DFT results

crystal & space group & system & method & remark & result \\
\hline
Co$_{2}$PrSi$_{2}$ & #139 & neutral cobalt vacancy, supercell of 25 atoms & PBEsol & - & mean outward shift of the defect site's first shell of neighbours -0.256 Å; largest shift of a host atom 0.264 Å \\
Ba$_{6}$PN$_{2}$ & P$\bar{1}$, no. 2 & neutral Ba vacancy (next to 3 N), supercell size: 36 atoms & r2SCAN & - & mean outward shift of the defect site's first shell of neighbours 0.436 Å; largest shift of a host atom 0.448 Å \\
Ba$_{2}$Sr$_{7}$ & P$\bar{3}$1m, no. 162 & neutral Ba vacancy, supercell size: 27 atoms & r2SCAN & - & mean outward shift of the defect site's first shell of neighbours -0.045 Å; largest shift of a host atom 0.183 Å \\
PuRhGa & P31m & neutral Rh-on-Pu antisite, 27-atom cell & PBEsol & not the ground state & mean outward shift of the defect site's first shell of neighbours -0.152 Å; largest shift of a host atom 0.706 Å \\
CrHfCN & Cm, no. 8 & neutral Cr vacancy, supercell size: 32 atoms & r2SCAN & - & mean outward shift of the defect site's first shell of neighbours 0.098 Å; largest shift of a host atom 0.169 Å \\
HfZr5N6 & P-6m2 & neutral Hf vacancy, 48-atom cell & r2SCAN & - & mean outward shift of the defect site's first shell of neighbours 0.116 Å; largest shift of a host atom 0.117 Å \\
Sc$_{2}$Cu$_{3}$Al & P6$_{3}$/mmc, no. 194 & neutral Al on the Sc site, supercell size: 36 atoms & r2SCAN & - & mean outward shift of the defect site's first shell of neighbours -0.021 Å; largest shift of a host atom 0.086 Å \\
inverse spinel Mg2TiO4 & Imma & neutral O vacancy (next to 3 Mg and 1 Ti), 28-atom cell & PBEsol & - & mean outward shift of the defect site's first shell of neighbours 0.113 Å; largest shift of a host atom 0.182 Å \\
Zr$_{2}$Pt$_{3}$NiSi$_{4}$ & P$\bar{4}$m2, no. 115 & neutral Pt vacancy (5-fold site), supercell size: 40 atoms & r2SCAN & - & mean outward shift of the defect site's first shell of neighbours -0.183 Å; largest shift of a host atom 0.206 Å \\
monoclinic CsRbSb₂S₄ & C2 & neutral missing Cs atom, 32-atom cell & r2SCAN & - & mean outward shift of the defect site's first shell of neighbours 0.027 Å; largest shift of a host atom 0.262 Å \\
Ga$_{6}$P$_{4}$AsSb & P3m1, no. 156 & neutral P vacancy (site 1 of 4), supercell size: 36 atoms & r2SCAN & - & mean outward shift of the defect site's first shell of neighbours -0.295 Å; largest shift of a host atom 0.532 Å \\
Au$_{3}$Ag$_{2}$In & P$\bar{6}$m2, no. 187 & neutral In on the Ag site, supercell size: 24 atoms & r2SCAN & - & mean outward shift of the defect site's first shell of neighbours 0.033 Å; largest shift of a host atom 0.074 Å \\
Nb$_{6}$PtGe & Pm$\bar{3}$, no. 200 & neutral Pt vacancy, supercell size: 32 atoms & r2SCAN & - & mean outward shift of the defect site's first shell of neighbours -0.036 Å; largest shift of a host atom 0.046 Å \\
PdSnS & Pca2$_{1}$, no. 29 & neutral Sn on the Pd site, supercell size: 24 atoms & r2SCAN & - & mean outward shift of the defect site's first shell of neighbours 0.134 Å; largest shift of a host atom 0.205 Å \\
Mg$_{3}$Cd$_{4}$ZnO$_{8}$ & Pmm2, no. 25 & neutral Cd vacancy (site 2 of 3), supercell size: 32 atoms & r2SCAN & - & mean outward shift of the defect site's first shell of neighbours 0.141 Å; largest shift of a host atom 0.174 Å \\
CoPd$_{2}$ & I4/mmm, no. 139 & neutral Pd on the Co site, supercell size: 27 atoms & PBEsol & - & mean outward shift of the defect site's first shell of neighbours 0.042 Å; largest shift of a host atom 0.043 Å \\
Cd$_{2}$Zn$_{2}$S$_{3}$Se & R3m, no. 160 & neutral Cd vacancy (site 1 of 2), supercell size: 32 atoms & r2SCAN & - & mean outward shift of the defect site's first shell of neighbours -0.095 Å; largest shift of a host atom 0.143 Å \\
Ba$_{2}$Cu$_{2}$HfS$_{5}$ & C2/m, no. 12 & neutral S vacancy (next to 2 Cu), supercell size: 30 atoms & r2SCAN & - & mean outward shift of the defect site's first shell of neighbours 0.128 Å; largest shift of a host atom 0.136 Å \\
Cs$_{2}$SbOF$_{5}$ & I4mm, no. 107 & neutral F vacancy (3-fold site), supercell size: 36 atoms & r2SCAN & - & mean outward shift of the defect site's first shell of neighbours -0.191 Å; largest shift of a host atom 0.192 Å \\
MgZn$_{7}$O$_{8}$ & Cm, no. 8 & neutral Zn vacancy (site 6 of 7), supercell size: 32 atoms & r2SCAN & - & mean outward shift of the defect site's first shell of neighbours 0.157 Å; largest shift of a host atom 0.161 Å \\
Ga4As3Sb & I-42m & neutral Sb vacancy, 40-atom cell & r2SCAN & - & mean outward shift of the defect site's first shell of neighbours -0.313 Å; largest shift of a host atom 0.320 Å \\
Hf$_{2}$WTiO$_{8}$ & C2, no. 5 & neutral O vacancy (next to 2 Hf and 1 Ti), supercell size: 36 atoms & r2SCAN & - & mean outward shift of the defect site's first shell of neighbours -0.097 Å; largest shift of a host atom 0.144 Å \\
ZrIr$_{5}$P & P4/mmm, no. 123 & neutral Ir on the Zr site, supercell size: 28 atoms & r2SCAN & - & mean outward shift of the defect site's first shell of neighbours -0.064 Å; largest shift of a host atom 0.086 Å \\
Pb3Sn2SSe4 & I4/mmm & neutral Pb-on-Sn antisite, 30-atom cell & r2SCAN & doubtful: the cell, or its vacuum, may be too small for this result & mean outward shift of the defect site's first shell of neighbours 0.042 Å \\